First-principles data

PBEsol+DMFT predicts that intermetallic BaRh₂Cd (R3̄m) has a maximum long-time d-shell magnetic moment in the paramagnetic phase of 0.119 μ_B, a largest instantaneous d-electron local moment of 1.092 μ_B and a quasiparticle mass renormalisation of 1.264.
PBEsol+DMFT gives intermetallic NbRh₂Zn (Fmmm) a maximum long-time d-shell magnetic moment in the paramagnetic phase of 0.039 μ_B, a largest instantaneous d-electron local moment of 1.702 μ_B and a quasiparticle mass renormalisation of 1.108.
PBEsol+DMFT gives IrNiSi₄ (iridium nickel silicide) (R3̄m) a maximum long-time d-shell magnetic moment in the paramagnetic phase of 0.008 μ_B, a largest instantaneous d-electron local moment of 0.980 μ_B and a quasiparticle mass renormalisation of 1.022.
PBEsol+DMFT predicts that LaNi₂BiC (lanthanum nickel bismuth carbide) (Cmcm) has a maximum long-time d-shell magnetic moment in the paramagnetic phase of 0.056 μ_B, a largest instantaneous d-electron local moment of 1.030 μ_B and a quasiparticle mass renormalisation of 1.189.
PBEsol+DMFT gives TiC (titanium carbide) (P6̄m2) (cell parameters taken from TiN) a maximum long-time d-shell magnetic moment in the paramagnetic phase of 0.044 μ_B, a largest instantaneous d-electron local moment of 1.498 μ_B and a quasiparticle mass renormalisation of 1.063.
PBEsol+DMFT gives SrCuFeB₂ (strontium copper iron boride) (I4̄m2) a maximum long-time d-shell magnetic moment in the paramagnetic phase of 0.353 μ_B, a largest instantaneous d-electron local moment of 1.733 μ_B and a quasiparticle mass renormalisation of 1.276.
PBEsol+DMFT gives FeAl (iron monoaluminide) (Imma) (biaxially strained by +2% in the (001) plane) a maximum long-time d-shell magnetic moment in the paramagnetic phase of 1.319 μ_B, a largest instantaneous d-electron local moment of 2.073 μ_B and a quasiparticle mass renormalisation of 3.495.
PBEsol+DMFT predicts that delafossite PdCoO₂ (+1.6% biaxial strain in (101̄0), no Poisson relaxation) has a maximum long-time d-shell magnetic moment in the paramagnetic phase of 0.105 μ_B, a largest instantaneous d-electron local moment of 1.045 μ_B and a quasiparticle mass renormalisation of 1.286.
PBEsol+DMFT predicts that NbRhGe (niobium rhodium germanide) (F4̄3m) (+0.5% uniaxial strain parallel to [110]) has a maximum long-time d-shell magnetic moment in the paramagnetic phase of 0.000 μ_B and a largest instantaneous d-electron local moment of 1.709 μ_B.
PBEsol+DMFT gives Ni3In (Pm-3m) (-1% uniaxial strain along [110]) a maximum long-time d-shell magnetic moment in the paramagnetic phase of 0.203 μ_B, a largest instantaneous d-electron local moment of 1.001 μ_B and a quasiparticle mass renormalisation of 1.891.
PBEsol+DMFT gives Ru2RhAl3 (Cmmm) a maximum long-time d-shell magnetic moment in the paramagnetic phase of 0.123 μ_B, a largest instantaneous d-electron local moment of 1.378 μ_B and a quasiparticle mass renormalisation of 1.157.
PBEsol+DMFT predicts that Ba₂SrNiO₄ (barium strontium nickel oxide) (C2/c) has a maximum long-time d-shell magnetic moment in the paramagnetic phase of 1.879 μ_B and a largest instantaneous d-electron local moment of 1.922 μ_B.